Computed values

MoTi₄ (space group P2₁/m, no. 11) / MACE-MPA-0 (machine-learned potential) / lowest zone-center optical phonon frequency (negative if imaginary) 56.63 cm^-1
Ba2Ca3Ag2 (space group C2/m), (110) surface, 8.4 Å film / PBEsol / work function 2.6 eV